{"formula": "rhombohedral yttrium oxyfluoride", "sg": "R3̄m", "case": "Au interstitial defect (Auᵢ)", "xc": "r2SCAN", "remark": "the guest may have taken a host atom's site", "distance between Au and its nearest neighbor F in the -1 charge state [Å]": 2.61}